Calculated properties

Within LAK on r2SCAN geometries, 4H-SiC (P63mc) with a substitutional O concentration of 1.3×10²¹/cm³ (2.78% of C lattice sites) (periodic neutral impurity centers of C1h symmetry, pseudo-cubic site with a first shell of 4 Si, pristine r2SCAN lattice vectors, non-SOC calculation) (remark: not checked against measurements; another form is close in energy, and other methods may prefer it) is found to have a theoretical ⟨E⟩ − Ev of the impurity band in the bandgap of 1.28 eV, a theoretical lower edge of the in-gap impurity band relative to the VBM of 1.06 eV, a theoretical in-gap impurity band maximum above the valence band edge of 1.43 eV, an electron filling of the in-gap dopant band of 100 %, an in-gap IB weight on O of 19 % and a degree of localisation of the in-gap impurity band on the atoms neighbouring O of 39 %.
Within ωB97M-V//ωB97X-D3(BJ), gaseous Fe(C6H6)(C4H6) (name: (benzene)(butadiene)iron) (remark: not checked against measurements; the double hybrid and the other functionals disagree; spin-contaminated; the ion is at best metastable) is found to have a VDE (anion) of 1.35 eV.
A surface Ti atom (bonded to 6 O; 1.4 Å below the adsorbate-free surface's top heavy atom; one of 2 alike) beside intact adsorbed HfF4 on surface-hydroxylated anatase TiO₂(001) (4.7 OH_t/nm²) (adsorbate coverage of 0.78 per nm²) was studied in PBEsol ΔSCF on r2SCAN+rVV10 geometries (remark: its lab check passed, but had no case like this; the real surface's full reconstruction is left out; its calibration, in a metal, may not carry over; less sure for a transition metal in a compound), where its BE(Ti 2p3/2) relative to E_vac of the surface prior to adsorption (single-line experimental calibration) equals 462.97 eV.
Within HSE06, C on Ga's site with added H near the interface of Al2O3 on GaN(0001) (d = 5.9 Å into GaN, interface 1: Ga-polar GaN(0001)/Al₂O₃) (remark: one site in one model) is found to have a net spin polarization N↑ − N↓ in charge state 0 of 0.00 μ_B.
S bound to the Al vacancy in cubic Al1 Ni3 (No. 221) was studied in r2SCAN+rVV10 on rescaled r2SCAN geometries (remark: not checked against measurements; run without spin, though r2SCAN would give the crystal moments), where its log10 of the vacancy-to-host-atom ratio at which half of the sulfur is trapped at 100 °C equals -45.7, its log10 of the vacancy-to-host-atom ratio at which half of the sulfur is trapped at 400 °C equals -26.5 and its log10 of the vacancy-to-host-atom ratio at which half of the sulfur is trapped at 800 °C equals -17.6.
The etch step (*O)3Si(OSi(CH3)3) + H2O(g) → (*O)2Si(OH)(OSi(CH3)3) + *OH (H2O breaking the Si-O back bond) on noncrystalline SiO₂ with a mixed termination of Me3SiO (2.1 per nm²) and OH (2.1 per nm²) (initial d(Si-O) = 1.59, 1.61, 1.65, 1.65 Å at the reacting Si, 1.65 Å bond broken, cell area 1.45 nm²) was studied in r2SCAN+rVV10 (remark: one patch of a glass that a learned potential made; one site of one small amorphous model), where its slab HOMO energy vs. vacuum before the reaction step equals -7.00 eV, its E_LUMO (slab, before reaction, vs. vacuum) equals -1.40 eV and its μ⊥(TS) − μ⊥(initial surface) per cell, positive toward the vacuum equals 0.14 e Å.
Within PBEsol at r2SCAN's lattice, Si incorporated on the La sublattice adjacent to a H interstitial defect in A-La₂O₃ (+2 charge state, slightly distorted from Cs to C1 symmetry) (remark: may depend on the cell's size and k-points) is found to have a H-O bond distance at the defect site of 1.003 Å, a H···A distance (A = nearest acceptor faced by the defect H, here O) of 1.8 Å and a mean separation of the defect's silicon atom from 4 neighbouring oxygen atoms of 1.666 Å.
Within PBE0-D3(BJ) on a saddle from the learned potential OrbMol-v2, the gas-phase protolysis NbH3Cp2 + N2H4 → NbH2(NH2NH)Cp2 + H2 (remark: not checked against measurements; DFT didn't confirm this saddle) is found to have a singlet TS electronic energy with respect to the isolated reactants of 197.0 kJ mol⁻¹.
Within harmonic transition-state theory on r2SCAN+rVV10//rev-vdW-DF2, CH₃CH₂I* → C₂H₅* + I* on Ru(0001) precovered with 4.9 × 10¹⁴ C₂H₅ cm⁻² (surface cell area 1.02 nm²) (remark: the same calculation in rev-vdW-DF2 missed its lab check on clean surfaces' barriers; the layer has a lower arrangement that the search missed; the program warned about an electronic state; the search may have missed a lower arrangement of the layer; any barrier to entering the layer is left out) is found to have a decadic logarithm of the reactive sticking coefficient at 300 °C in the absence of blocking by the layer of 0.0.
Within r2SCAN, cleavage through a sheet of Sc on Ir sites in the (111) plane of Ir (Fm-3m) (3.91 Sc per nm² or 1 per 4 primitive cells of the plane, neutral cell, cut between atomic planes 2.22 Å apart) (remark: not checked against measurements) is found to have a Griffith work of fracture after relaxation (both fracture surfaces together) of 4.86 J/m^2.
An O atom (bonded to 3 In and 1 Ga; 3.30 Å from the defect) at an O vacancy with two H 2.1 and 4.1 Å away (charge +2; as one H on metal and a hydroxyl; the missing O was bonded to 1 In and 2 Ga; the metals nearest to the vacant site are Ga at 2.4 Å, In at 2.5 Å, Ga at 2.6 Å, In at 3.2 Å and In at 3.3 Å) in amorphous phase of In-Ga-Zn-O with 3:2:1 cation stoichiometry was studied in LAK on r2SCAN geometries (remark: such values missed their lab check; a learned potential made the glass), where its C_Q (e²qQ/h) of ¹⁷O equals -2.34 MHz.
O incorporated on the P sublattice adjacent to a Ga vacancy in 3C-GaP (defect charge 0, total spin 1, approximate point group C3v) was studied in HSE06, where its total spin-up minus spin-down population of the Ga atoms equals 0.17 electrons, its total spin-up minus spin-down population of the O atoms equals 0.00 electrons and its total spin-up minus spin-down population of the P atoms equals 1.83 electrons.